{"compound": "Be4Te3Se", "space_group": "Amm2", "system": "+3% biaxial strain in the (010) plane", "method": "HISS", "lowest optical phonon at the zone centre (negative if imaginary) [cm⁻¹]": 34.83}